Computed values

At the PBE level, B-Nb2O5 shows a me* of 1.18 m_e. When Nb2O5 (α) is measured, the electron mass is 4 m_e (oxygen-deficient, n-type, Seebeck effect).